KNaMnO2 (space group Cccm) / DFT-HSE06 / size of the largest magnetic moment inside any manganese atomic sphere: 3.93 μB
CuMg30MnO32 (space group P4/mmm) / DFT-HSE06 / size of the largest magnetic moment inside any manganese atomic sphere: 4.15 μB / size of the largest magnetic moment inside any copper atomic sphere: 0.70 μB
VICl (space group C2/m, #12) / DFT-HSE06 / size of the largest magnetic moment inside any vanadium atomic sphere: 2.54 μB
Ba2Mn(HPO4)2(H2PO4)2 (space group P21/c, #14) / DFT-HSE06 / size of the largest magnetic moment inside any manganese atomic sphere: 4.29 μB
KVOF3 (space group C2/m) / DFT-HSE06 / size of the largest magnetic moment inside any vanadium atomic sphere: 0.73 μB / size of the largest magnetic moment inside any oxygen atomic sphere: 0.11 μB
NiBrCl2 (space group P-1, #2) / DFT-HSE06 / size of the largest magnetic moment inside any nickel atomic sphere: 1.68 μB / size of the largest magnetic moment inside any chlorine atomic sphere: 0.14 μB
AgCr(PO4)2 (space group P-1, #2) / DFT-HSE06 / size of the largest magnetic moment inside any chromium atomic sphere: 1.70 μB / size of the largest magnetic moment inside any silver atomic sphere: 0.50 μB
CsMnICl2 (space group R-3m) / DFT-HSE06 / size of the largest magnetic moment inside any manganese atomic sphere: 4.48 μB
eveite (Mn2(AsO4)(OH)) / DFT-HSE06 / size of the largest magnetic moment inside any manganese atomic sphere: 4.26 μB
Li3FeHP2O8 (space group P-1) / DFT-HSE06 / size of the largest magnetic moment inside any iron atomic sphere: 3.46 μB
BaLa2Co3O9 (space group P-3, #147) / DFT-HSE06 / size of the largest magnetic moment inside any cobalt atomic sphere: 1.93 μB / size of the largest magnetic moment inside any oxygen atomic sphere: 0.14 μB
perovskite erbium manganite / DFT-HSE06 (remark: 4f moments left out) / size of the largest magnetic moment inside any manganese atomic sphere: 3.32 μB; vs experiment: ErMnO3 (hexagonal YMnO3 type, P63cm): ordered moment = 3.5 μB (for Mn, neutron diffraction)